{"compound": "Li2ZrSe3", "space_group": "C2/m", "method": "PET-OMAD-S (machine-learned potential)", "volume per atom [Å3/atom]": 19.9}
{"compound": "HfRuI6", "space_group": "P-31m", "method": "HSE06+D3", "lowest q = 0 optical phonon frequency ν_opt (minus sign if imaginary) [cm^-1]": -32.81}
{"compound": "Ru5Cu3", "space_group": "P-6m2", "system": "cell parameters taken from Ru5Pt3", "method": "r2SCAN", "N(E) within ~0.2 eV of EF [states/eV per atom]": 0.765}
{"compound": "NaAuS", "space_group": "Cmcm", "method": "r2SCAN", "lowest q = 0 optical phonon frequency ν_opt (minus sign if imaginary) [cm^-1]": 38.17, "direction-averaged lattice contribution to the thermal conductivity at room temperature [W/m·K]": 1.338, "directionally averaged lattice thermal conductivity at room temperature without isotope scattering [W/m·K]": 1.341}
{"compound": "LuAuO2", "space_group": "P63/mmc", "method": "r2SCAN", "εs": 11.3}
{"compound": "ZnIn2SnN4", "space_group": "Pmm2", "method": "PET-OMat-S (machine-learned potential)", "heat of formation [eV/atom]": 0.06}
{"compound": "WCu4Al3", "space_group": "I4/mmm", "method": "r2SCAN", "remark": "without LO-TO splitting", "highest phonon wavenumber at q = 0 (without LO–TO splitting) [cm^-1]": 376}
{"compound": "Mg5ZnTe6", "space_group": "P-31m", "system": "-2% [0001] uniaxial strain", "method": "SG4", "remark": "without LO-TO splitting", "highest phonon wavenumber at q = 0 (without LO–TO splitting) [cm^-1]": 304}
{"compound": "ordered Mg0.4Zn0.6Te", "space_group": "I-4m2", "method": "PBEsol", "heat of formation [eV/atom]": -0.55}
{"compound": "Sc2TiGa", "space_group": "P4/mmm", "method": "SevenNet-l3i5 (machine-learned potential)", "arithmetic mean of the Voigt and Reuss shear moduli [GPa]": 17.61, "isotropic Young's modulus in the Voigt–Reuss–Hill (VRH) scheme [GPa]": 48.87, "C11 [GPa]": 105.6, "C12 [GPa]": 61.37, "C13 [GPa]": 65.57, "C33 [GPa]": 72.44}
{"compound": "KAsF6", "space_group": "R-3", "method": "WC", "lowest q = 0 optical phonon frequency ν_opt (minus sign if imaginary) [cm^-1]": 57.52}
{"compound": "MgTl2S4", "space_group": "R-3m", "method": "BEEF-vdW", "heat of formation [eV/atom]": -0.52}